Computed values

At the r2SCAN with HSE06 band edges level, Al-site Mg (Mg_Al) in Al₄CdAs₄Se (R3m, No. 160) (3a (0, 0, 0.59)) (remark: further charges may be stable) shows a number of unpaired spins in charge state 0 of 1 and a number of unpaired spins in charge state -1 of 0.00.

At the r2SCAN+rVV10 with HSE06 band edges level, Mo-site Re (Re_Mo) in 3R-MoTe₂ shows a number of unpaired spins in charge state +1 of 0.00 and a number of unpaired spins in charge state 0 of 1.

At the r2SCAN with HSE06 band edges level, Pd at an interstitial site (Pdᵢ) in o-HfO₂ (Pca2₁, No. 29) (remark: further charges may be stable) shows a number of unpaired spins in charge state -4 of 0.00.

According to r2SCAN with HSE06 band edges, Sn-site Sb (Sb_Sn) in TiSnO₄ (titanium tin oxide) (I4₁md, No. 109) has a number of unpaired spins in charge state +1 of 0.00, a number of unpaired spins in charge state 0 of 1 and a number of unpaired spins in charge state -1 of 0.00.

At the r2SCAN+rVV10 with HSE06 band edges level, C vacancy in C14H12Ag2N8S2 (Aea2) (site 8b at 0.03 0.22 0.34) shows a number of unpaired spins in charge state +1 of 1 and a number of unpaired spins in charge state 0 of 2.

At the r2SCAN with HSE06 band edges level, Al-site Mg (Mg_Al) in kyanite-type Al₂GeO₅ (site multiplicity 2, Wyckoff letter i, coordinates 0.45, 0.71, 0.7) (remark: further charges may be stable) shows a number of unpaired spins in charge state 0 of 1 and a number of unpaired spins in charge state -1 of 0.00.

According to r2SCAN+rVV10 with HSE06 band edges, F on S's site in Mg4Te3S (Pmn21) has a number of unpaired spins in charge state +1 of 0.00, a number of unpaired spins in charge state 0 of 1 and a number of unpaired spins in charge state -1 of 0.00.

According to r2SCAN+rVV10 with HSE06 band edges, Mn at an interstitial site (Mnᵢ) in alpha-GeTe (R3m, No. 160) (remark: further charges may be stable) has a number of unpaired spins in charge state +2 of 5 and a number of unpaired spins in charge state +1 of 4.

At the r2SCAN with HSE06 band edges level, an Al monovacancy (V_Al) in AlAs (aluminum arsenide) (remark: further charges may be stable) shows a number of unpaired spins in charge state +1 of 0.00, a number of unpaired spins in charge state -1 of 2, a number of unpaired spins in charge state -2 of 1 and a number of unpaired spins in charge state -3 of 0.00.

At the r2SCAN with HSE06 band edges level, a Nb monovacancy (V_Nb) in sulvanite NbCu₃S₄ (remark: further charges may be stable) shows a number of unpaired spins in charge state +1 of 0.00, a number of unpaired spins in charge state 0 of 1, a number of unpaired spins in charge state -1 of 2 and a number of unpaired spins in charge state -2 of 3.

At the r2SCAN with HSE06 band edges level, S-site F (F_S) in HP2-SiS₂ (atomic position 4e: 0.41, 0.14, 0.58) shows a number of unpaired spins in charge state +1 of 0.00, a number of unpaired spins in charge state 0 of 1 and a number of unpaired spins in charge state -1 of 0.00.

According to r2SCAN with HSE06 band edges, O-site N (N_O) in ZnSn₂O₅ (zinc tin oxide) (Cmcm, No. 63) (Wyckoff position 4c at (0, 0.78, 0.25)) has a number of unpaired spins in charge state +1 of 0.00, a number of unpaired spins in charge state 0 of 1 and a number of unpaired spins in charge state -1 of 0.00.